Computed values

We ran r²SCAN on a pair of In_Sc and Sc_In antisite defects in antiperovskite Sc3InC (charge: 0) and found that its antisite pair formation energy (nearby sites) is 5.68 eV.